Calculated properties

formula & symmetry & system & theory & remark & result \\
\hline
amorphous indium gallium zinc oxide with an atomic ratio of In:Ga:Zn = 1:3:2 & - & O vacancy (charge +1; the missing O was bonded to 3 Ga; nearest metals Ga at 1.7 Å, Ga at 1.8 Å, Ga at 1.9 Å, Zn at 3.5 Å and Zn at 3.5 Å) & LAK on r2SCAN geometries & not checked against measurements; a learned potential made the glass; this form is never the stable one in HSE06 & standard deviation of the whole ESR pattern from In, Ga and H hyperfine splittings 47.4 mT; standard deviation of the whole ESR pattern from In, Ga and H hyperfine splittings (without the nucleus that adds most) 23.1 mT; participation ratio of the spin (as a share of a cell of about 170 atoms) 0.053 \\
beta-gallium oxide & - & substitutional iron on the gallium site, charge 0, spin 5/2, on the Ga site with 6 O at a mean 2.00 Å, about Cs symmetry, nucleus: Ga with 6 O at 1.94 to 2.07 Å, 3.05 Å from the atom with the most spin, mean of 2 alike & hybrid DFT (HSE06) & - & quadrupole coupling eQVzz/h of ⁶⁹Ga 9.36 MHz; field-gradient asymmetry η 0.12; net spin on the atom (in its Voronoi cell) 0.003 electrons; net s spin on the atom (in its PAW sphere) 0.001 electrons; net p spin on the atom (in its PAW sphere) 0.001 electrons; net d spin on the atom (in its PAW sphere) 0.001 electrons \\
Pb5Rh4 & Fmmm, #69 & r2SCAN structure, axes a < b < c & LAK + Boltzmann transport with a constant mean free path & the same calculation in r2SCAN missed its lab check; a component's sign depends on the scattering that is assumed & ordinary weak-field Hall coefficient at 295 K (negative if electron-like) (field along a) 5.57 ×10⁻¹⁰ m³/C; ordinary weak-field Hall coefficient at 295 K (negative if electron-like) (field along b) -0.939 ×10⁻¹⁰ m³/C; ordinary weak-field Hall coefficient at 295 K (negative if electron-like) (field along c) 4.36 ×10⁻¹⁰ m³/C; ordinary weak-field Hall coefficient at 295 K (negative if electron-like) (averaged over directions) 3.00 ×10⁻¹⁰ m³/C \\
bare Si(100), with buckled dimers (p(2×2)) & - & Si atom (in C2H6ClSi; bonded to 2 C and Cl, and to Si of the surface) of reacted SiMe2Cl2 (split into C2H6ClSi (on Si) and Cl (on Si)), coverage 0.85 per nm² & r2SCAN ΔSCF on r2SCAN+rVV10 geometries & its lab check passed, but had no case like this; other products may be lower & core-level Si 2p3/2 binding energy (from the vacuum level of the adsorbate-free surface, calibrated to one measured line) 105.79 eV; core-level Si 2p3/2 binding-energy shift (relative to the substrate's own line) 1.54 eV; initial-state part of the Si 2p3/2 shift (relative to the substrate's own line) 0.49 eV; final-state (screening) part of the Si 2p3/2 shift (relative to the substrate's own line) 1.05 eV \\
cerium-doped ZrO2, antipolar orthorhombic phase (Pbca), dopant concentration 6.25% of cation sites & - & clamped to the polar phase's (001) plane at -1% biaxial strain, in its own lowest orientation, one quasi-random Zr30Ce2O64 cell & DFT (r2SCAN) & not checked against measurements & shortest edge of the pseudocubic cell 5.047 Å; middle edge of the pseudocubic cell 5.147 Å; longest edge of the pseudocubic cell 5.252 Å \\
OH-terminated amorphous HfO2 (6.7 OH nm⁻²) & - & reaction O-H* + Hf(NMe2)4 → O-Hf(NMe2)3* + HNMe2 (Hf(NMe2)4 = tetrakis(dimethylamido)hafnium) at a full inhibitor layer of 3-hexyne (bound by hexyne + H* → C6H11*; 2.5 per nm²), less one molecule per cell,, 1.19 nm² cell, gas at 10 Pa & transition-state theory on r2SCAN+rVV10 & not checked against measurements; one patch of a glass that a learned potential made; with estimated vibrations & Arrhenius activation energy of the reaction from the adsorbed state (250 °C) 0.18 eV; log10 of the prefactor of the reaction from the adsorbed state in s⁻¹ (250 °C) 8.1; log10 of the rate constant of the reaction from the adsorbed state in s⁻¹ (250 °C) 6.4; log10 of the reverse rate constant in s⁻¹ (250 °C) 5.2; log10 of the reaction probability per collision (250 °C) -3.9 \\
amorphous InGaZnO4 with a low mass density of 4.75 g cm⁻³ & - & O atom (bonded to 1 In, 1 Ga and 2 Zn; 3.98 Å from the defect) at interstitial H (charge -1; as H on metal; nearest metals Ga at 1.7 Å, Zn at 1.8 Å, Ga at 3.1 Å, In at 3.4 Å and In at 3.5 Å) & HSE06 on r2SCAN geometries & such values missed their lab check; a learned potential made the glass; usually not the lowest form at this charge & quadrupole coupling C_Q of ¹⁷O -4.56 MHz \\
a single Si adatom on bare TiN(100) & - & - & r2SCAN+rVV10 & this method missed its lab check on barriers & hopping diffusion barrier in the easiest direction 1.030 eV \\